Computed values

LAK on r²SCAN geometries gives an O atom (bonded to 2 In, 1 Ga and 1 Zn; to 2 In and 1 Ga without the defect; 2.16 Å from the defect) at an O vacancy holding one H (charge -1; as H on metal; the missing O was bonded to 2 In and 1 Zn; nearest metals In at 1.8 Å, In at 1.8 Å, Zn at 2.0 Å, Ga at 3.0 Å and Ga at 3.4 Å) in InGaZnO4 quenched into the amorphous state at 3 K ps⁻¹ (remark: such values missed their lab check; a learned potential made the glass; metals trap two of the electrons, and in HSE06 such forms are almost never as stable as charge +1) a C_Q (e²qQ/h) of ¹⁷O of 3.04 MHz.